{"formula": "Cr3Si-type Mo3Al", "case": "Sn-for-Al substitution (SnAl), substituted fraction x = 1/8", "xc": "r2SCAN-L", "density of states within about 0.4 eV of the Fermi level [states/eV per atom]": 0.476}
{"formula": "TaWS4", "sg": "P-6m2, no. 187", "case": "neutral S monovacancy (VS) (next to 3 Ta), 24-atom cell, chemical potentials of the pure elements", "xc": "r2SCAN+D3(BJ)", "defect formation energy [eV]": 3.03}
{"formula": "Mn5FePt2Ni8", "sg": "P-1", "xc": "HSE06", "net moment [μB/atom]": 1.82}
{"formula": "Au3Ag2In", "sg": "P-6m2, no. 187", "case": "(11-20)-oriented surface, film 4.4 angstroms in thickness", "xc": "HSE12s", "remark": "doubtful", "density of states within about 0.2 eV of the Fermi level [states/eV per atom]": 0.309}
{"formula": "Cs2InBr5", "sg": "P4/mmm", "xc": "vdW-DF3-opt2", "shear modulus (Hill average) [GPa]": 6.08, "Young's modulus (Hill average) [GPa]": 15.82, "elastic constant C11 [GPa]": 25.95, "elastic constant C12 [GPa]": 2.48, "elastic constant C13 [GPa]": 6.22, "elastic constant C33 [GPa]": 42.02}
{"formula": "MnCu3Al6", "sg": "P3m1, no. 156", "case": "(11-20)-oriented surface, film 8.2 angstroms in thickness", "xc": "HSE06", "density of states within about 0.2 eV of the Fermi level [states/eV per atom]": 0.241, "largest spin moment on one atom [μB]": 4.063}
{"formula": "VS", "sg": "Pnma", "case": "(010) surface, 9.5 Å film", "xc": "r2SCAN", "surface energy [J/m2]": 1.16}
{"formula": "Cs2SeTe2", "sg": "Cmc21", "xc": "PBEsol", "remark": "doubtful: the gap is so narrow that the bands may be inverted", "mean electron mass [m_e]": 0.25}